Calculations on MgSiP2(0 1 0) surface (space group Pna21, orthorhombic) (4.0 Å film) with PBEsol (remark: doubtful: it includes the strain energy of another functional's geometry) yield a specific surface energy of 0.7 J/m2.